DFT (LDA) run on hexagonal gallium monosulfide in P63mc, +2.25% shear strain between [1-100] and [11-20] finished: harmonic mean of the directional hole effective masses = 0.346 mₑ
r²SCAN+rVV10 run on orthorhombic germanium(II) selenide, +1.5% uniaxial strain along [001], other dimensions held finished: harmonic mean of the directional hole effective masses = 1.037 mₑ, ΔE vs. the undeformed cell = 0.369 meV per atom, applied uniaxial stress (σ > 0 for tension) = 0.523 GPa